We ran r2SCAN on a (110)-oriented slab of Y5Te (about 13 Å thick) and found that its density of states within about 0.2 eV of the Fermi level is 1.294 states/eV per atom.